Computed values

formula & symmetry & case & functional & remark & result \\
\hline
TiPSe & Immm & - & DFT (r2SCAN) & - & enthalpy of formation -1.06 eV atom⁻¹ \\
Al3BNAs3 & P1 & - & DFT (r2SCAN) & - & density of states within about 0.4 eV of the Fermi energy 0.042 states/eV per atom \\
ZrNiSi & I4/mmm & (100) surface, 11.1 Å film & DFT-PBEsol & - & WF 4.03 eV \\
(11-20)-oriented HfTi3C2N2 surface & R3m & 4.6 Å thick film & HSE12 & doubtful: it includes the strain energy of another functional's geometry & surface energy σ 3.61 J m-2 \\
(10-10)-oriented PdCu3 surface & P63/mmc & 9.0 Å thick film & MACE-MPA-0 (machine-learned potential) & - & surface energy σ 1.35 J m-2 \\
InGaAsSb & Cm & (010) surface, 10.8 Å film & hybrid DFT (HSE06) & - & theoretical Eg 1.23 eV \\
W2MoSe2Te4 & P-6m2 & neutral Se-on-Te antisite (site 1 of 2), 36-atom cell & r2SCAN0 & - & theoretical maximum bandgap in the neighbourhood of the Fermi energy 0.848 eV; theoretical HOMO-LUMO gap 0.848 eV \\
MgCdAgCu & F222 & - & DFT (r2SCAN) & doubtful: the cell and its end members may not have kept one structure & mixing energy relative to MgAg2Cu and MgCd2Cu in the I4/mmm structure -23.94 meV atom⁻¹ \\
Zr6Co6Li2Ni & Immm & - & DFT (LDA) & doubtful: it includes the strain energy of another functional's geometry & mixing energy relative to Zr2Co2Li and Zr2Co2Ni in the Immm structure -0.851 meV atom⁻¹ \\
Pb4SnS3Se2 & Imm2 & - & SevenNet-l3i5 (machine-learned potential) & without LO-TO splitting & highest-frequency Γ mode without LO–TO splitting 208 cm-1 \\
Ag3Cu & P4/nmm & (100) surface, 8.5 Å film & r2SCAN+D3(BJ)-ATM & - & WF 4.23 eV \\
BaY2O2 & I4/mmm & (100) surface, 7.9 Å film & DFT (r2SCAN) & - & surface energy σ 0.77 J m-2 \\
(0 0 1)-oriented CoGe surface & Pnma & 12.1 Å thick film & DFT (r2SCAN) & - & surface energy σ 1.98 J m-2 \\
(1 0 1)-oriented Ta5W surface & P4/mmm & 12.4 Å thick film & hybrid DFT (HSE06) & - & density of states within about 0.2 eV of the Fermi energy 0.827 states/eV per atom \\
(1 1 0)-oriented NbPd2 surface & I4/mmm & 4.7 Å thick film & DFT-PBEsol & - & surface energy σ 1.92 J m-2 \\
AgInSeTe & R3m & - & DFT-PBEsol & - & theoretical Eg 0.00 eV \\